harmonic transition-state theory on rev-vdW-DF2 run on the reaction Rh(acac)(cod)* → Rh(CH3C(O)CHC(CH2)O)(cod)* + H* on Rh(211) precovered with 5.6 CH3 per nm², 1.78 nm² cell, acac: acetylacetonate, cod: 1,5-cyclooctadiene (remark: this method missed its lab check on clean surfaces' barriers; may be too fast, as any rise to the separated fragments isn't counted) finished: log10 of the forward rate constant in s⁻¹ at 200 °C = 3.6, log10 of the forward rate constant in s⁻¹ at 300 °C = 5.1, log10 of the forward rate constant in s⁻¹ at 400 °C = 6.2, log10(reaction probability per collision from the gas) at 300 °C, site blocking by the layer ignored = -6.0
G0W0@ωB97X-D3(BJ)//ωB97X-D3(BJ) run on gaseous SF3Br, name: bromotrifluorosulfur finished: binding energy of the occupied level numbered 1 from the HOMO, degenerate sets counted once = 11.8 eV, binding energy of the occupied level numbered 2 from the HOMO, degenerate sets counted once = 11.9 eV, binding energy of the occupied level numbered 3 from the HOMO, degenerate sets counted once = 12.5 eV, binding energy of the occupied level numbered 4 from the HOMO, degenerate sets counted once = 14.2 eV, binding energy of the occupied level numbered 5 from the HOMO, degenerate sets counted once = 14.8 eV, binding energy of the occupied level numbered 6 from the HOMO, degenerate sets counted once = 15.5 eV